Within r²SCAN, Mg3InC in Pm-3m is found to have a lowest q = 0 optical phonon frequency ν_opt (minus sign if imaginary) of 135.1 1/cm, an EPC constant λ of 0.339 and a mean free path of electrons at 300 K of 13.36 nm.